| crystal | space group | case | functional | electron affinity [eV] |
|---|---|---|---|---|
| CaSnO3 (calcium stannate) | R-3, No. 148 | (10-11) surface, film thickness 4.5 Å | r2SCAN+rVV10+SOC | 1.8 |
| LiVSe2 | R3m, No. 160 | (11-20) surface, film thickness 6.7 Å | DFT (LDA) | 5.0 |